PBE0-D3(BJ)//ωB97X-D3(BJ) gives H⁻ production by DEA to gas-phase ScH2 with ScH as the neutral fragment (remark: not checked against measurements; a ground state's spin is unsure) a thermochemical threshold at 0 K of 2.14 eV.
B2GP-PLYP-D3(BJ)//ωB97X-D3(BJ) gives the gas-phase dissociative electron attachment e⁻ + nOctSH → CH3CH2CH2CH2CH2CH2CH2CH2S + H⁻ (parent molecule: 1-octanethiol) (remark: not checked against measurements) a thermochemical threshold at 0 K of 3.05 eV.
PBE0-D3(BJ)//ωB97X-D3(BJ) predicts that the gas-phase dissociative ionization e⁻ + Ni(CO)3(N2) → Ni(CO)3 + N2⁺ + 2 e⁻ (remark: not checked against measurements) has a thermochemical threshold at 0 K of 16.01 eV.
PBE0-D3(BJ)//ωB97X-D3(BJ) predicts that the gas-phase ion-pair formation e⁻ + HfCl3(OH) → HfCl3⁺ + OH⁻ + e⁻ (remark: not checked against measurements) has a thermochemical threshold at 0 K of 11.80 eV.
PBE0-D3(BJ)//ωB97X-D3(BJ) predicts that the gas-phase dissociative ionization e⁻ + InH2(NMe2) → InH2⁺ + NMe2 + 2 e⁻ (remark: not checked against measurements) has a thermochemical threshold at 0 K of 9.27 eV.
ωB97M-V//ωB97X-D3(BJ) predicts that the dipolar dissociation (DD) channel e⁻ + MoCl2(CO)2 → Cl⁻ + [MoCl(CO)2]⁺ + e⁻ (gas phase) (remark: not checked against measurements; a ground state's spin is unsure) has a thermochemical threshold at 0 K of 8.19 eV.
PBE0-D3(BJ)//ωB97X-D3(BJ) predicts that the gas-phase dissociative electron attachment e⁻ + Hf(NMe2)2(OH) → Hf(NMe2)(OH) + NMe2⁻ (remark: not checked against measurements) has a thermochemical threshold at 0 K of 3.37 eV.
ωB97M-V//ωB97X-D3(BJ) predicts that the gas-phase dissociative ionization e⁻ + GeCpMe3 → GeCpMe2⁺ + CH3 + 2 e⁻ (remark: not checked against measurements) has a thermochemical threshold at 0 K of 9.14 eV.
PBE0-D3(BJ)//ωB97X-D3(BJ) predicts that the dipolar dissociation (DD) channel e⁻ + ZrF3Cl → F⁻ + [ZrF2Cl]⁺ + e⁻ (gas phase) (remark: not checked against measurements) has a thermochemical threshold at 0 K of 11.18 eV.
CCSD(T)//ωB97X-D3(BJ) predicts that e + GeO(OH) → OH + GeO+ + 2e (dissociative ionization, gas phase) (remark: not checked against measurements) has a thermochemical threshold at 0 K of 12.60 eV.
ωB97M-V//ωB97X-D3(BJ) predicts that the gas-phase dissociative electron attachment e⁻ + SiHFBrI → SiHBrI⁻ + F (remark: not checked against measurements) has a thermochemical threshold at 0 K of 3.66 eV.
CCSD(T)//ωB97X-D3(BJ) predicts that the gas-phase ion-pair formation e⁻ + BMe2(NMe2) → BMe(NMe2)⁺ + CH3⁻ + e⁻ (remark: not checked against measurements) has a thermochemical threshold at 0 K of 9.97 eV.